According to r²SCAN, ordered CdSe₀.₆Te₀.₄ (space group R3m) (-0.75% [0001] uniaxial strain) (remark: without LO-TO splitting) has an ω_max(Γ) of 195 cm^-1. At the PBEsol level, PdNb (space group Pmma) shows an electronic density of states near the Fermi level (within about 0.2 eV) of 0.956 states/eV per atom, a mean Fermi speed of 3.795 10⁵ m/s, a VRH shear modulus G of 69.86 GPa, an E_VRH of 188.9 GPa, an orientationally averaged unscreened plasma frequency of 5.594 eV and an orientationally averaged ρλ figure of merit of 8.146 10⁻¹⁶ Ω m². At the MS-PBEl level, ZrKCsF₆ (space group P312) shows a cell volume per atom of 25.1 Å³/atom. According to PBEsol, LaRhP (space group P63/mmc) has a wavenumber of the lowest-lying optical phonon at the Brillouin zone centre (negative if imaginary) of 22.58 cm^-1. According to PBEsol, PdSr₃As₄ (space group Immm) (+2.4% (001) biaxial strain, out-of-plane dimension fixed) has an electronic density of states near the Fermi level (within about 0.2 eV) of 0.306 states/eV per atom, an E_strain of 11.10 meV/atom and an avg. in-plane stress (+ = tension) of 2.663 GPa. At the PBEsol+DMFT level, FeN₄ (iron tetranitride) (space group P1̄) (-3% (001) biaxial strain, out-of-plane dimension fixed) shows a max. long-lived d moment (PM state) of 0.193 Bohr magnetons, a largest instantaneous d-electron local moment of 1.322 Bohr magnetons and a quasiparticle mass enhancement of 1.352. According to PBEsol, CdKSbCl₆ (space group P312) (-1% biaxial strain parallel to (0001)) (remark: without LO-TO splitting) has an ω_max(Γ) of 248 cm^-1. According to PBEsol, Ti₂O (dititanium oxide) (space group Pnnm) (constrained to the Zr₂O lattice) has an electronic density of states near the Fermi level (within about 0.2 eV) of 0.620 states/eV per atom, an orientationally averaged unscreened plasma frequency of 2.837 eV and an orientationally averaged ρλ figure of merit of 18.43 10⁻¹⁶ Ω m². At the TM level, InYS₂ (space group R3̄m) shows a me* of 1.03 m_0. According to PBEsol, Mn3FeNi2 (space group P4/mmm) (remark: doubtful: it relaxed to a cell whose proportions differ from the given one's by over 8%) has a computed electronic band gap of 0.00 eV. At the PET-OMat-S (machine-learned potential) level, CsCl-type CoSi (space group Pm-3m) (-2.25% biaxial strain in the (001) plane) shows a cell volume per atom of 10.8 Å³/atom. According to PBEsol, Ti4CN3 (space group P-3m1) has a wavenumber of the lowest-lying optical phonon at the Brillouin zone centre (negative if imaginary) of 141.5 cm^-1, a basal-plane ρe-ph at 300 K of 33.12 μΩ·cm, a 300 K lattice-scattering resistivity along c of 13.24 μΩ·cm, an electron-phonon coupling constant λ of 0.460 and an electron mean free path at 300 K of 5.989 nm. At the SevenNet-l3i5+D3(BJ) (machine-learned potential) level, ordered Cd₀.₂₅Mg₀.₇₅S₀.₇₅Se₀.₂₅ (space group Pmm2) shows a cell volume per atom of 23.8 Å³/atom. At the PET-OMat-S (machine-learned potential) level, Al₃NiW₂ (space group R3̄m) (constrained to the Ta₂NiAl₃ lattice) shows a wavenumber of the lowest-lying optical phonon at the Brillouin zone centre (negative if imaginary) of 92.99 cm^-1. According to rSCAN, VB₂ (vanadium diboride) (space group R3̄m) (-1.6% [0001] uniaxial strain) has an electronic density of states near the Fermi level (within about 0.2 eV) of 0.179 states/eV per atom. At the LDA level, beta1-AlCu₃ (-1% biaxial strain parallel to (111)) shows a wavenumber of the lowest-lying optical phonon at the Brillouin zone centre (negative if imaginary) of 184.5 cm^-1. At the PBEsol level, ordered ScIn₀.₅Ga₀.₅O₃ (space group P3̄m1) (-1% [0001] uniaxial strain) shows a cell volume per atom of 12.0 Å³/atom. At the HSE06 level, K2TeCl4I2 (space group I4/m) (remark: doubtful: it includes the strain energy of another functional's geometry) shows a ΔEf of -1.15 eV/atom. At the r²SCAN-L level, Ga₂Ru (space group Fddd) (-1% biaxial strain parallel to (100)) shows a cell volume per atom of 14.0 Å³/atom. At the LAK level, PdFeP (space group P4/nmm) shows a magnetization M of 0.40 μ_B/atom. According to HISS, AlZn₂AuTe₄ (space group I4̄2m) has a computed electronic band gap of 2.09 eV. At the PBEsol level, SbTeS (space group C2/m) (remark: doubtful) shows a static dielectric constant ε0 of 56.1. At the r²SCAN level, Ga₃Cu₂Ca (space group P6/mmm) shows a crystallographic density Dx of 6.294 g/cc, an avg. NN distance rNN of 2.629 Å, a lattice parameter a of 5.325 Å, a lattice parameter c of 4.043 Å and an avg. NN distance at the Ga site (8 neighbors) of 2.601 Å. According to r²SCAN, Ga5Al2P3Sb4 (space group R3m) (+3% biaxial strain in the (0001) plane, other dimensions held) has a wavenumber of the lowest-lying optical phonon at the Brillouin zone centre (negative if imaginary) of 31.68 cm^-1.